Calculated properties

With DFT-PBEsol, we obtain for Co5MoTaW in No. 8 a D(E) averaged from about 0.2 eV below to about 0.2 eV above EF of 0.985 states/eV per atom.
Calculations on Sn2AuNiPd4 in No. 47 with HISS yield a D(E) averaged from about 0.2 eV below to about 0.2 eV above EF of 0.284 states/eV per atom.
Calculations on zirconium monogermanide in No. 194 with optB88-vdW yield a D(E) averaged from about 0.2 eV below to about 0.2 eV above EF of 0.376 states/eV per atom and an average Fermi velocity of 4.515 10⁵ m/s.
With DFT-r2SCAN, we obtain for CuCo3MoTa in No. 160 a D(E) averaged from about 0.2 eV below to about 0.2 eV above EF of 0.902 states/eV per atom, a spin polarization near EF of -6.48 % and a maximum spin magnetic moment on a single atom of 1.904 μB.
With DFT-HSE06, we obtain for Sn2IrLa in No. 63 a D(E) averaged from about 0.2 eV below to about 0.2 eV above EF of 0.360 states/eV per atom.
With DFT-r2SCAN, we obtain for Ag5Ni2RuTi2 in No. 123 a D(E) averaged from about 0.2 eV below to about 0.2 eV above EF of 0.680 states/eV per atom, a spin polarization near EF of -6.06 % and a maximum spin magnetic moment on a single atom of 1.891 μB.
Calculations on AlCuCoRu in No. 99 (sheared by +2.25% between the [001] and [110] axes) with HSE12s (remark: doubtful: the run may have ended in a false, metastable or unconverged electronic or spin state) yield a D(E) averaged from about 0.2 eV below to about 0.2 eV above EF of 0.285 states/eV per atom, a spin polarization near EF of -29.52 % and a maximum spin magnetic moment on a single atom of 1.867 μB.
Calculations on Nb3Cu4 in I4/mmm with DFT (LDA) yield a D(E) averaged from about 0.2 eV below to about 0.2 eV above EF of 0.666 states/eV per atom.